compound	symmetry	case	theory	remark	result
ZnO(0001) (wurtzite, hydroxylated, 5.6 bridging OH/nm²)	-	surface Zn atom (bonded to 4 O; 1.3 Å below the adsorbate-free surface's top heavy atom; Zn-O 1.97 to 2.08 Å; one of 2 alike) beside reacted SiH4 (split into SiH3 (on O) and H (on Zn)), coverage = 0.92/nm2	HSE06 ΔSCF on r²SCAN+rVV10 geometries	its lab check passed, but had no case like this; the slab has an unscreened polarization field; the slab's own field lowers the top's lines by roughly 0.2 eV against the substrate's; its calibration, in a metal, may not carry over; other products may be lower	Zn 2p3/2 core-level binding energy (CLBE, from the surface's pre-adsorption vacuum level, aligned to one measured peak) 1024.71 eV
defect-free fcc Cu	-	pulled perpendicular to (551) at 0 K, transverse strains and shear held at zero, in the smallest cell, which rules out slip	r²SCAN	not checked against measurements	theoretical strength σ$_{th}$ (maximum normal stress in tension) 22.0 GPa
β-Si$_3$N$_4$	-	Bi$_{Si}$, charge 0, spin 1/2, about Cs symmetry, nucleus: Si with 4 N at 1.67 to 1.75 Å, 1.67 Å from the atom with the most spin, mean of 2 alike	r²SCAN on HSE06 geometries	this charge is never the stable one	site spin magnetisation (Voronoi-cell integration) 0.004 electrons
amorphous HfO$_2$ with 6.7 OH groups/nm²	-	Si atom (bonded to 2 H and 2 N) of intact adsorbed SiH2(NMe2)2, coverage = 0.84/nm2	PBEsol ΔSCF on r²SCAN+rVV10 geometries	not checked against measurements; one small patch, and a learned potential made the glass	core-level Si 2p3/2 binding-energy shift (relative to Si bonded to 2 H and 2 N in gaseous SiH2(NMe2)2) -0.53 eV
gaseous MoO(NH2)2	-	name: diamidooxomolybdenum	G0W0@ωB97X-D3(BJ)//ωB97X-D3(BJ)	not checked against measurements; a ground state's spin is unsure	binding energy of occupied level 7, counted from the highest, with levels of like energy grouped 14.5 eV; binding energy of occupied level 8, counted from the highest, with levels of like energy grouped 17.0 eV; binding energy of occupied level 9, counted from the highest, with levels of like energy grouped 26.5 eV; binding energy of occupied level 10, counted from the highest, with levels of like energy grouped 27.5 eV
Ru substituted at Ni sites of the NiAl(110)/graphene bilayer coincidence interface	-	one solute atom per 1.04 nm², matched at 9:20 surface cells, rotated by 30°, graphene strained by 0.8% and -1.2%	r²SCAN+rVV10	the same calculation in r2SCAN missed its lab check; an idealized interface, with no sites tried inside the graphene	ΔW$_{sep}$ per solute atom (Rice-Wang), solute on the NiAl fracture surface, negative for embrittlement 0.00 eV; segregation-induced change in W$_{sep}$ per unit area (solute staying on the NiAl fracture surface) 0.00 J/m^2
β-Ga2O3	C2/m	K on Ga's site, charge +2, spin 2, on the Ga site with 4 O at a mean 1.84 Å, about C1 symmetry, nucleus: O with 3 Ga at 2.00 to 2.04 Å and 1 K at 2.26 Å, 3.79 Å from the atom with the most spin	r²SCAN on HSE06 geometries	a lower, rearranged state exists; the ground state is unsure	nuclear quadrupole coupling constant of ¹⁷O -10.7 MHz; site spin magnetisation (Voronoi-cell integration) 0.701 electrons
N on O's site with added H near the interface of amorphous SiO2 on amorphous InGaZnO4	-	1.3 Å into the amorphous SiO2 from interface 1	r²SCAN	one site in one model; not checked against measurements	defect passivation energy, H$_2$ molecule reference, mid-gap Fermi level of amorphous InGaZnO$_4$ (negative = energy released) -2.56 eV
Si(111), with one OH on each top Si atom	-	band of the O-H stretch of OH bonded to Si (3 modes per cell) at the reacting site after the step O-H* + SiMe3(NMe2) → O-SiMe3* + HNMe2, 1.2 nm² cell	r²SCAN+rVV10	an idealized termination; the product may have lower forms	harmonic wavenumber of the lowest mode in the band 3749 cm⁻¹; harmonic wavenumber of the highest mode in the band 3760 cm⁻¹
amorphous indium gallium oxide with an atomic In:Ga ratio of 1:2	-	Ga atom (bonded to 5 O at 1.85 to 2.11 Å) (the lower in coupling of 2 such), quenched sample no. 3, free of defects	r²SCAN	such values missed their lab check; a learned potential made the glass	⁷¹Ga quadrupole coupling C_Q (eQV_zz/h) -14.7 MHz; asymmetry η$_Q$ of the quadrupole coupling tensor 0.55
gaseous Nb(NtBu)(OH)2	-	name: (tert-butylimido)dihydroxoniobium	binary-encounter-Bethe (BEB) theory on G0W0 levels//ωB97X-D3(BJ)	not checked against measurements	k$_{iz}$ (Maxwellian, T$_e$ = 2 eV) 8.9e-16 m³/s; k$_{iz}$ (Maxwellian, T$_e$ = 3 eV) 5.9e-15 m³/s; k$_{iz}$ (Maxwellian, T$_e$ = 5 eV) 3.5e-14 m³/s; k$_{iz}$ (Maxwellian, T$_e$ = 10 eV) 1.7e-13 m³/s
rutile GeO$_2$	-	(N$_{O}$–As$_{Ge}$) defect complex, charge +1, spin 1/2, about Cs symmetry, nucleus: O with 3 Ge at 1.87 to 1.92 Å, 2.68 Å from the atom with the most spin, mean of 2 alike	PBEsol on HSE06 geometries	-	¹⁷O A$_{iso}$ -1.07 MHz; ¹⁷O anisotropic HFCC A$_{aniso}$ (A∥ = A$_{iso}$ + 2A_aniso) -4.23 MHz; nuclear quadrupole coupling constant of ¹⁷O 7.34 MHz; site spin magnetisation (Voronoi-cell integration) 0.022 electrons
solution equilibrium [Au(C$_2$H$_8$N$_2$)(H$_2$O)$_2$]^3+ + C$_2$H$_8$N$_2$ <=> [Au(C$_2$H$_8$N$_2$)$_2$]^3+ + 2 H$_2$O with water as the solvent	-	ligand, in any protonation state: ethylenediamine	r²SCAN-D4/SMD//B3LYP-D4 with no outer waters	the same calculation in ωB97M-V/SMD missed its lab check; the method's mean absolute error on like measurements is 10.1 log units	common logarithm of the equilibrium binding constant at 25 °C 38.1
NiSi$_2$	Fm$\bar{3}$m	lanthanum diffusion via vacancies, occupying the Si lattice site, associated with a missing Si atom	r²SCAN	not checked against measurements; an upper bound; activation energies built on it missed their lab check	3D migration barrier 2.14 eV
C$_2$H$_4$* on Al/Ru-terminated RuAl(110)	-	-	r²SCAN+rVV10//rev-vdW-DF2	the same calculation in rev-vdW-DF2 missed its lab check; the slab's lower magnetic state isn't used	ΔE$_{ads}$ (negative for stable adsorption) -1.56 eV; ΔE$_{form}$ (ref. CH$_4$(g) and H$_2$(g)) 1.06 eV
the aqueous cleavage of the Si-N bond of SiF3-N(SiH3)2 (a cluster model of silicon nitride) by F⁻	-	4 further explicit waters, etchant at 1 mol/L, associative path	ωB97M-V/C-PCM//B3LYP-D4	this method missed its lab check; no saddle was found, so a constrained structure stands in for it; in ωB97M-V/SMD it lies below a neighboring minimum, so is no barrier from that side	Gibbs free energy change at 25 °C from the separated reactants to transition state 1 (Si-F bond-forming step) 36.4 kJ/mol